Computed values

* Sr2Ir [No. 225]: r2SCAN, for the best-conducting or the mean polarisation photon energy at which transitions between bands give an ε2 of 1 for the best-conducting or the mean polarisation 1.05 eV, energy of the lowest plasmon for the best-conducting or the mean polarisation 0.82 eV
* Ca4InO5 [No. 87]: r2SCAN+rVV10, for the best-conducting or the mean polarisation photon energy at which transitions between bands give an ε2 of 1 for the best-conducting or the mean polarisation 3.89 eV, energy of the lowest plasmon for the best-conducting or the mean polarisation 1.86 eV
* MgTi4O8 [No. 216], wavelength: 633, thickness: 10: PBEsol, for the best-conducting or the mean polarisation photon energy at which transitions between bands give an ε2 of 1 for the best-conducting or the mean polarisation 0.48 eV
* Ba4Te2I3 [No. 164]: r2SCAN, for the best-conducting or the mean polarisation photon energy at which transitions between bands give an ε2 of 1 for the best-conducting or the mean polarisation 0.65 eV, energy of the lowest plasmon for the best-conducting or the mean polarisation 1.20 eV
* LaTe2 [Pma2]: r2SCAN+rVV10, for the best-conducting or the mean polarisation photon energy at which transitions between bands give an ε2 of 1 for the best-conducting or the mean polarisation 0.48 eV
* Cs2Li2As [No. 164]: r2SCAN, for the best-conducting or the mean polarisation photon energy at which transitions between bands give an ε2 of 1 for the best-conducting or the mean polarisation 0.87 eV, energy of the lowest plasmon for the best-conducting or the mean polarisation 0.85 eV
* La3B2N4 [No. 71]: r2SCAN, for the best-conducting or the mean polarisation photon energy at which transitions between bands give an ε2 of 1 for the best-conducting or the mean polarisation 0.40 eV
* Li3Ta12O31 [Pm]: r2SCAN, for the best-conducting or the mean polarisation photon energy at which transitions between bands give an ε2 of 1 for the best-conducting or the mean polarisation 3.72 eV, energy of the lowest plasmon for the best-conducting or the mean polarisation 0.90 eV